Ru₂Pt₃(101̄1) surface (R3̄m, no. 166), 9.4 Å slab; r2SCAN meta-GGA; N(E) within ~0.2 eV of EF 1.268 states/eV per atom
ZrGe(010) surface (Cmcm, no. 63), 20.1 Å slab; r2SCAN meta-GGA; N(E) within ~0.2 eV of EF 0.499 states/eV per atom